Simulation summary

r2SCAN+rVV10 gives orthorhombic bismuth triiodide in Cmcm, No. 63 a magnetic moment of 0.00 μB per atom.
r2SCANh gives cubic ordered In0.25Al0.75P in P-43m, No. 215 a magnetic moment of 0.00 μB per atom.
r2SCAN gives tetragonal Al2SnS4 in I422, No. 97 a magnetic moment of 0.00 μB per atom.
rev-vdW-DF2 gives CoScTe in F-43m a magnetic moment of 0.00 μB per atom.
r2SCAN+U gives rhombohedral CaCeAlGeO6 in R3, No. 146 (remark: the magnetic order is undecided) a magnetic moment of 0.10 μB per atom.
r2SCAN predicts that cubic CsMoS2 in P-43m, No. 215 has a magnetic moment of 0.00 μB per atom.
r2SCAN+rVV10 gives tetragonal Bi3O2SeSI in P4nc, No. 104 a magnetic moment of 0.00 μB per atom.
r2SCAN+rVV10 predicts that tetragonal Ba2Gd2O5 in P4mm, No. 99 has a magnetic moment of 0.00 μB per atom.
r2SCAN predicts that tetragonal Co4Pt5 in I4/mmm, No. 139 has a magnetic moment of 1.12 μB per atom.
r2SCAN gives cubic Ni9Cu3Zn4N4 in Pm-3m, No. 221 a magnetic moment of 0.00 μB per atom.
r2SCAN predicts that monoclinic Cu2C3Se2 in P2_1/m, No. 11 has a magnetic moment of 0.00 μB per atom.
r2SCAN gives Pr3Sm2Ge3 in I4cm (remark: 4f moments left out; the magnetic order is undecided) a magnetic moment of 0.31 μB per atom.
r2SCAN gives tetragonal Nb2Co2AlSb in P-4m2, No. 115 a magnetic moment of 0.00 μB per atom.
r2SCAN+rVV10 predicts that orthorhombic Sr2SnSe4 in Ama2, No. 40 has a magnetic moment of 0.00 μB per atom.
r2SCAN+D4 predicts that hexagonal zirconium dichloride in P6_3/mmc, No. 194 has a magnetic moment of 0.00 μB per atom.
HSEsol predicts that monoclinic CsRbWMo2Tc3Sb3Se3 in P2_1/m, No. 11 has a magnetic moment of 0.00 μB per atom.
HSE06 gives orthorhombic Ba4Pd2TiO8 in Immm, No. 71 a magnetic moment of 0.00 μB per atom.
r2SCAN+rVV10 gives monoclinic CrTiMoO8 in P2_1/m, No. 11 a magnetic moment of 0.00 μB per atom.
r2SCAN predicts that paracostibite (cobalt antimony sulfide) has a magnetic moment of 0.00 μB per atom.
r2SCAN+rVV10 gives Hg5CdTe2S4 in C2 a magnetic moment of 0.00 μB per atom.
r2SCAN predicts that Mn2Co8Ir10B in P63/mmc (remark: the magnetic order is undecided) has a magnetic moment of 0.00 μB per atom.
r2SCAN+rVV10 gives K2ZnSe2 in Ibam a magnetic moment of 0.00 μB per atom.
r2SCAN+rVV10 gives trigonal CaBi6S9 in P-31m, No. 162 a magnetic moment of 0.00 μB per atom.
r2SCAN predicts that cubic Mg3WO6 in Pa-3, No. 205 has a magnetic moment of 0.00 μB per atom.
r2SCAN predicts that tetragonal TiVCoHg in P4/nmm, No. 129 has a magnetic moment of 0.40 μB per atom.
r2SCANh gives triclinic Li9In2N5 in P-1, No. 2 a magnetic moment of 0.00 μB per atom.
r2SCAN gives orthorhombic Ti5TaC2N4 in Cmmm, No. 65 a magnetic moment of 0.00 μB per atom.
r2SCAN+U predicts that tetragonal vanadium pentoxide in P4_122, No. 91 has a magnetic moment of 0.00 μB per atom.
r2SCAN gives rhombohedral LaLu(BO3)2 in R-3, No. 148 a magnetic moment of 0.00 μB per atom.
HSE06 predicts that hexagonal KBa3Sb2BO3 in P-6m2, No. 187 has a magnetic moment of 0.00 μB per atom.
r2SCAN gives YSi2 in P6/mmm a magnetic moment of 0.00 μB per atom.
PBEsol predicts that tetragonal NbIr in P4/mmm, No. 123 has a magnetic moment of 0.00 μB per atom.